Computed values

We ran PBEsol on Sc₃In₂Al₃N₈ (#160) and found that its computed maximum gap around the Fermi energy is 0.797 eV and its computed HOMO-LUMO gap is 0.797 eV.